Crystal & Symmetry & Case & Theory & Remark & Formation energy [eV] \\
\hline
Sc5Si3 & P63/mcm & neutral Sc vacancy (15-fold site), 32-atom cell, Si-rich & SevenNet-l3i5 (machine-learned potential) & - & 1.61 \\
MnRhAs & P63mc, No. 186 & neutral Rh_Mn, 36-atom cell, chemical potentials of the pure elements & MACE-MPA-0 (machine-learned potential) & - & -0.25 \\
MoVS2Se2 & P-6m2, No. 187 & neutral Mo_Se, 24-atom cell, chemical potentials of the pure elements & DFT-r2SCAN & doubtful: it includes the strain energy of another functional's geometry & 3.73 \\
HfTa2Nb5N8 & P1, No. 1 & neutral V_N (site 1 of 8), 32-atom cell, chemical potentials of the pure elements & GAM & doubtful: it includes the strain energy of another functional's geometry & 1.27 \\
TiPtNiZn & I-4m2 & neutral Ti-on-Zn antisite, 32-atom cell, from the pure elements & DFT-PBEsol & - & 0.31 \\
Ta2WN3 & P-6m2 & neutral N vacancy (next to 3 Ta and 3 W), 24-atom cell, from the pure elements & r2SCAN+SOC & doubtful: it includes the strain energy of another functional's geometry & 2.11 \\
SrPtAl2 & R-3m, No. 166 & neutral V_Sr, 32-atom cell, chemical potentials of the pure elements & SevenNet-0 (machine-learned potential) & - & 1.88 \\
Mg2YPd4Sn & R-3m, No. 166 & neutral V_Mg, 32-atom cell, chemical potentials of the pure elements & PET-OMAD-S (machine-learned potential) & - & 1.77 \\
Cd2HgS2Te & Imm2, No. 44 & neutral S_Te, 30-atom cell, chemical potentials of the pure elements & DFT-r2SCAN & - & -0.29 \\
Ba3ScZr2O9 & P-3m1 & neutral O vacancy (next to 2 Zr), 30-atom cell, from the pure elements & DFT (LDA) & doubtful: it includes the strain energy of another functional's geometry & 1.32 \\
La2CN3Cl & Cmmm & neutral La vacancy (6-fold site), 28-atom cell, from the pure elements & DFT-PBEsol & - & 6.55 \\
Nb3MoS7Se & R3m, No. 160 & neutral Se_i, 36-atom cell, chemical potentials of the pure elements & SevenNet-0 (machine-learned potential) & doubtful: it includes the strain energy of another functional's geometry & 1.72 \\
Nb4AlC2P & P-6m2, No. 187 & neutral Al_Nb (site 1 of 2), 32-atom cell, chemical potentials of the pure elements & MACE-MPA-0 (machine-learned potential) & - & 2.20 \\
Ge2Si & Pmm2, No. 25 & neutral V_Ge (site 5 of 8), 48-atom cell, Si-rich growth conditions & PET-MAD-S 1.6 (machine-learned potential) & - & 3.15 \\
Al7As4Sb3 & Imm2, No. 44 & neutral V_Al (site 1 of 4), 28-atom cell, chemical potentials of the pure elements & LAK & doubtful: it includes the strain energy of another functional's geometry & 3.71 \\
VAl12 & Im-3 & neutral Al interstitial, 52-atom cell, Al-rich & SevenNet-l3i5 (machine-learned potential) & - & 1.60 \\
Zr6AuAg & I4/mmm, No. 139 & neutral V_Zr (next to 12 Zr), 32-atom cell, chemical potentials of the pure elements & SOGGA11 & doubtful: it includes the strain energy of another functional's geometry & 2.51 \\
RhZn2Al6 & P31m, No. 157 & neutral V_Al (4-fold site), 27-atom cell, chemical potentials of the pure elements & DFT-r2SCAN & - & 1.19 \\
Hf5IrGa2 & Fmmm, No. 69 & neutral V_Hf (6-fold site), 32-atom cell, chemical potentials of the pure elements & vdW-DF-cx & doubtful: it includes the strain energy of another functional's geometry & 2.91 \\
TaRhCu2 & I-4m2, No. 119 & neutral V_Ta, 36-atom cell, chemical potentials of the pure elements & SevenNet-0 (machine-learned potential) & doubtful: it relaxed to a cell whose proportions differ from the given one's by over 8% & 1.31 \\
La3Rh2CuIn3 & P31m, No. 157 & neutral In_La, 27-atom cell, chemical potentials of the pure elements & DFT-PBEsol & - & 1.55 \\
CaLaRh2 & P4/mmm, No. 123 & neutral Rh_La, 32-atom cell, chemical potentials of the pure elements & PET-OMat-S (machine-learned potential) & - & 2.79 \\
La2RuN3 & Immm, No. 71 & neutral V_La, 30-atom cell, chemical potentials of the pure elements & DFT-HSE06 & doubtful: it includes the strain energy of another functional's geometry & 7.40 \\
NbRh7 & Fm-3m & neutral Nb-on-Rh antisite (next to 12 Rh), 32-atom cell, Nb-rich & r2SCAN+rVV10+SOC & - & -2.34 \\